Computed values

## indium gallium yttrium phosphide (InGaY4P6) [Cm]
MACE-MPA-0 (machine-learned potential) results
lowest Γ-point phonon frequency excluding acoustic modes (imaginary reported as negative): 48.34 cm⁻¹

## AgGeSeS2 [C2/m], +1.5% biaxial strain in the (001) plane
rVV10 results
N(E) within ~0.2 eV of E_F: 0.581 states/eV per atom
energy relative to the unstrained structure: 1.465 meV atom⁻¹
mean in-plane stress (negative in compression): 0.689 GPa

## Hg2AsI2 [P-1], at 8 GPa
rVV10 results
computed smallest valence-to-conduction band gap at the same k-point: 1.052 eV

## titanium lead boride (Ti3PbB) [Pm-3m], on the lattice of Ti3GaB
DFT (LDA) results
N(E) within ~0.2 eV of E_F: 0.716 states/eV per atom
maximum spin magnetic moment on a single atom: 0.000 μB

## Sr5SSe4 [I4/mmm], at 2 GPa
DFT (PBEsol) results
lowest Γ-point phonon frequency excluding acoustic modes (imaginary reported as negative): 42.03 cm⁻¹
orientationally averaged electronic relative permittivity ε_r,∞: 5.396
directionally averaged long-wavelength refractive index: 2.323
signed birefringence (n_ε − n_ω): -0.002

## cadmium zinc telluride (Cd2Zn5Te7) [R3m]
vdW-DF results
mean atomic volume: 33.9 Å^3/atom

## KSbF6 [R-3]
DFT (PBEsol) results
ΔH_f: -2.55 eV atom⁻¹

## Li2Rb2SeTe [P4mm], on the lattice of K2Li2SeTe
DFT (PBEsol) results
computed smallest valence-to-conduction band gap at the same k-point: 2.558 eV